DFT results

monoclinic (P21/c) ZrO2 with N on 3.12% of the anion sites and compensating vacancies on 1.56% of the O sites (clamped to the polar phase's (001) plane at 0% biaxial strain, in its own lowest orientation, Zr32O61N2 cell) was studied in r2SCAN+rVV10, where its average Bader charge of N equals -1.71 e.